Computed values

an N vacancy near the interface of Al2O3 on Al0.25Ga0.75N(0001) (6.1 Å into the Al0.25Ga0.75N from interface 2, the N face, (000-1), of Al0.25Ga0.75N against Al2O3, total charge +2, reaction: H in the N vacancy → the vacancy + H on a nearby anion) was studied in HISS + transition-state theory with a kT/h prefactor (remark: one path at one site in one model; not checked against measurements), where its log10 of the zero-point-corrected forward rate per second (at 125 °C) equals -19.4 and its log10 of the zero-point-corrected forward rate per second (at 400 °C) equals -6.0.
Within B3LYP-D4/C-PCM, the first intermediate in the aqueous cleavage of the Ge-N bond of Ge(OH)3-NHGeH3 (a cluster model of germanium oxynitride) by HF2⁻ (3 further explicit waters, etchant at 1 mol/L, associative path; at this point: adduct) is found to have a Ge-N distance (bond to the leaving group) of 2.025 Å, a Ge-F distance (new bond) of 1.870 Å and an angle between the new bond and the bond to the leaving group of 174 degrees.
Within PBE0-D3(BJ)//ωB97X-D3(BJ), gaseous Mo(O2CH)3⁺ (triplet, cation of: tris(formato)molybdenum) (remark: the singlet is spin-contaminated, so the true gap is probably about twice this) is found to have an electronic energy of the singlet relative to the triplet of 0.39 eV.
Within PBEsol, Rh4 cluster on freestanding monolayer MoS2 with one in 16 top S atoms missing (most stable structure located, not reacted with the substrate) (remark: the same calculation in r2SCAN+rVV10 missed its lab check; rests on an intact structure that is metastable against reacting with the surface) is found to have an energy per atom relative to the bulk metal of 1.56 eV and a binding energy per atom against free atoms (positive if bound) of 5.11 eV.
Within rev-vdW-DF2, the reaction TiBr4(g) + 3/2 SiH4(g) → TiSi(s) + 1/2 SiBr2(g) + 3/2 H2(g) + 3 HBr(g) (remark: this method missed its lab check, putting depositions too far uphill) is found to have an electronic reaction energy of 3.02 eV, a reaction free energy with each gas at 1 bar (200 °C) of 1.44 eV, a reaction free energy with each gas at 1 bar (300 °C) of 1.14 eV and a reaction free energy with each gas at 1 bar (400 °C) of 0.84 eV.
Within LDA, perovskite SrTiO3 with 1 Ba for Sr in 4 formula units ((001) film at +2% biaxial strain, space group Pm, pseudocubic axes a ≤ b, single domain at 0 K and fixed strain) (remark: the same calculation in r2SCAN+rVV10 missed its lab check; functionals give different space groups; for one orientation of the dopants; the cell is polar, so this may be a frozen ferroelectric's response; omits the quantum motion that keeps real SrTiO3 non-polar) is found to have a lowest principal static permittivity of 43.6, a middle principal static permittivity of 86.9 and a highest principal static permittivity of 89.3.
Within transition-state theory on HSE06-D3(BJ)//r2SCAN+rVV10, the reaction O-H* + HfCp(OMe)3 → O-Hf(OMe)3* + CpH (HfCp(OMe)3 = (cyclopentadienyl)trimethoxohafnium) at a full inhibitor layer of bis(dimethylamino)dimethylsilane (bound by SiMe2(NMe2)2 + H* → SiC4H12N* + C2H7N; 1.7 per nm²), less one molecule per cell, on amorphous HfO2 with 6.7 OH per nm² (1.19 nm² cell, gas at 10 Pa) (remark: not checked against measurements; a higher saddle may lie on the way; one patch of a glass that a learned potential made; with estimated vibrations) is found to have a log10 of the rate constant of the reaction from the adsorbed state in s⁻¹ (250 °C) of 0.7.
Within r2SCAN, a Zn atom (neighbours O at 1.89, 1.91 and 2.01 Å; nearest metal Zn at 2.76 Å; 2.25 Å from the defect) at an O vacancy (charge +1; the missing O was bonded to 1 Ga and 3 Zn; nearest metals Ga at 1.6 Å, Zn at 2.3 Å, Zn at 2.4 Å, Zn at 2.5 Å and Ga at 3.5 Å) in amorphous Ga-Zn-O with Ga:Zn = 1:2 (remark: not checked against measurements; a learned potential made the glass; the isotropic part lacks core polarization; this form is never the stable one in HSE06) is found to have an isotropic ⁶⁷Zn hyperfine coupling of 91.0 MHz, a principal ⁶⁷Zn hyperfine value (smallest in size) of 81.0 MHz, a principal ⁶⁷Zn hyperfine value (middle in size) of 85.0 MHz and a principal ⁶⁷Zn hyperfine value (largest in size) of 106 MHz.
Within r2SCAN ΔSCF on r2SCAN+rVV10 geometries, an S atom (bonded to H and C, and to 2 W of the surface) of intact adsorbed MeSH on bare (110)-oriented tungsten surface (surface coverage 0.88 nm⁻²) (remark: its lab check passed, but had no case like this; at best metastable, as a reacted form is lower) is found to have a core-level S 2p3/2 binding energy (from the Fermi level, calibrated to one measured line) of 164.22 eV.
The etch step *MoF + *F → MoF2(g) (the Mo is an adatom, and takes F from the terrace) on Mo(110) with 0.9 F/nm² on the terrace (1.12 nm² surface cell) was studied in RPBE//r2SCAN+rVV10 (remark: not checked against measurements), where its reaction energy (to the adsorbed products, before desorption) equals 0.41 eV and its reaction energy (to the adsorbed product in its lowest form found) equals -0.18 eV.
The recoil ejection of F from the surface of initially bare Si(100), with buckled dimers (p(2×2)), then modified (added F: 5.1 per nm²) (kick along the outward normal to the F atom, which has 1 F-Si bond to the surface and is outermost, 1.18 nm² cell at 0 K, one trajectory after a recoil of 6.887 eV) was studied in r2SCAN molecular dynamics, where its magnetic moment within the F's atomic spheres (at 6.74 fs) equals 0.00 μB, its magnetic moment within the F's atomic spheres (at 14.88 fs) equals 0.00 μB, its magnetic moment within the F's atomic spheres (at 25.3 fs) equals 0.34 μB, its magnetic moment within the F's atomic spheres (at 36.26 fs) equals 0.49 μB and its magnetic moment within the F's atomic spheres (at 52.2 fs) equals 0.54 μB.
the gas-phase dissociative ionization e⁻ + GaMe2Et → GaMe2 + C2H5⁺ + 2 e⁻ was studied in r2SCAN-D4//ωB97X-D3(BJ) (remark: not checked against measurements), where its thermochemical threshold energy at 0 K equals 11.03 eV.